Simulation summary

Q: What does PBEsol give for ordered Mg0.75Cd1.25C (P-43m, no. 215) (remark: doubtful: the cell and its end members may not have kept one structure)?
A: The energy of mixing from Mg2C and Cd2C in the Fm-3m structure is -34.60 meV/atom.